DFT results

monoclinic HfO2 (P21/c), N on O's site, charge 0, spin 1/2, on the O site with 3 Hf at a mean 2.08 Å, about C1 symmetry, nucleus: Hf with 6 O at 2.05 to 2.27 Å and 1 N at 2.11 Å, 2.11 Å from the atom with the most spin by DD-PBE0 on HSE06 geometries (remark: this charge is never the stable one; the isotropic part lacks core polarization) → isotropic hyperfine coupling constant of ¹⁷⁷Hf -22.2 MHz, b(¹⁷⁷Hf) in A∥ = a + 2b 1.67 MHz